DFT results

Calculations on a 2D form of MnBi2Se2Te2 (space group R-3m) (2-layer) with LDA yield a calculated band gap of 0.65 eV.
Calculations on the KI (110) surface (space group Pm-3m) (12.3 Å slab) with HSEsol yield an electron affinity of 1.82 eV. Experimentally, KI (Fm-3m) has an electron affinity of 1.1 eV.
Calculations on a neutral missing Ta atom (v_Ta) (11-fold site) in Ta5Ge3 (space group Fmmm) (supercell size: 32 atoms) with AM05 yield a density of states within about 0.4 eV of the Fermi level of 0.364 states/eV per atom.
Calculations on ordered Ge2.5Si0.5N4 (space group I-4) with HSE06 yield a calculated widest gap near the Fermi level of 3.829 eV and a calculated gap between filled and empty levels of 3.829 eV.
With EAM (force field), we obtain for the Au6Ag (001) surface (space group C2/m) (6.4 Å slab) a surface energy of 1.29 J/m2.
Calculations on a N dopant on an O site (N_O) in cubic ReO3 (1 of 24 replaced) with PBEsol yield a substitution energy of 2.83 eV.
Calculations on the Sr2N (11-20) surface (space group R-3m) (9.5 Å slab) with PBE yield a work function of 2.23 eV.
Calculations on a Ge dopant on a Ga site (Ge_Ga) (next to 1 Ga and 3 Se) in InGa3Te2Se2 (space group P3m1) (1 of 12 replaced) with PBE+D3(BJ) (remark: doubtful) yield a substitution energy of 1.26 eV.
With PBE, we obtain for NaLiTa2O6 (space group R3) a density of 6.931 g/cm³, a mean distance to the nearest neighbour of 2.001 Å, a lattice constant a of 5.398 Å, a lattice constant c of 13.89 Å and a mean distance from Ta to its 3 nearest neighbours of 1.932 Å.
Calculations on a (100) thin film of CoCuAl (t ≈ 7 Å, outermost Al atoms replaced with In) with PBE yield a net magnetic moment of 0.17 μB/atom.
Calculations on Se (space group Pm-3m) with PET-OMat-S (machine-learned potential) yield a longitudinal speed of sound in a polycrystal of 3.280 km/s, a transverse speed of sound in a polycrystal of 0.850 km/s and an elastic Debye temperature of 101.9 K. Experiment gives Se (amorphous) a longitudinal speed of sound of 1.83 km/s and a transverse speed of sound of 0.96 km/s (290 K). Experiment gives Se (hexagonal, P3121) a Debye temperature of 150 K.
Calculations on Pb2ZrTiO6 (space group Amm2) with PBE yield a volume of 14.4 Å³/atom.